Calculated properties

crystal; theory; polaron binding energy [eV]; hopping energy barrier ΔE_hop [eV]; optical depth of the trap [eV]; residual energy E_res once the hole has left [eV]
excess hole in strained corundum-type Al2O3 (ε = −2%, 0%); HSE with exact exchange tuned to Koopmans' condition for each design; 0.659; 0.134; 2.44; 0.000